rutile TiO2 codoped with 1 Mg_Ti and 2 Sb_Ti per 8 f.u., minimum-energy arrangement among those tried, cell and ions relaxed to zero stress, Imm2, a ≤ b along the undistorted rutile axes | PBEsol on r2SCAN+rVV10 geometries (remark: not checked against measurements) | avg. Ti Born effective charge (BEC, aa component): 5.52 e | mean Ti BEC along b: 5.52 e | average dynamical effective charge of titanium in the c direction: 6.42 e | avg. Sb Born effective charge (BEC, aa component): 5.57 e | mean Sb BEC along b: 5.57 e | average dynamical effective charge of antimony in the c direction: 5.42 e
Ge-doped anatase TiO2 (1 Ge replacing Ti per 8 f.u.), relaxed to zero stress, P-42m symmetry, referred to the ideal anatase cell with a ≤ b | PBEsol on r2SCAN+rVV10 geometries (remark: not checked against measurements) | avg. Ti Born effective charge (BEC, aa component): 6.31 e | mean Ti BEC along b: 6.31 e | average dynamical effective charge of titanium in the c direction: 5.59 e | avg. Ge Born effective charge (BEC, aa component): 4.97 e | mean Ge BEC along b: 4.97 e | average dynamical effective charge of germanium in the c direction: 4.66 e
rutile-type TiO2 with 4 Ce substituted for Ti per 8 formula units, single quasi-random cell, stress σ = 0, SG P1, a ≤ b (ideal rutile axes) | PBEsol on r2SCAN+rVV10 geometries (remark: not checked against measurements; the rutile cell is partly reconstructed) | avg. Ti Born effective charge (BEC, aa component): 5.26 e | mean Ti BEC along b: 5.07 e | average dynamical effective charge of titanium in the c direction: 6.19 e | avg. Ce Born effective charge (BEC, aa component): 5.27 e | mean Ce BEC along b: 5.78 e | average dynamical effective charge of cerium in the c direction: 6.67 e
rutile TiO2 with 4 Zr for Ti in 8 formula units, one quasi-random cell, stress-free, space group Cm, the ideal rutile cell's axes a ≤ b | PBEsol on r2SCAN+rVV10 geometries (remark: not checked against measurements; its symmetry isn't settled) | avg. Ti Born effective charge (BEC, aa component): 5.71 e | mean Ti BEC along b: 5.71 e | average dynamical effective charge of titanium in the c direction: 6.95 e | avg. Zr Born effective charge (BEC, aa component): 5.80 e | mean Zr BEC along b: 5.80 e | average dynamical effective charge of zirconium in the c direction: 6.83 e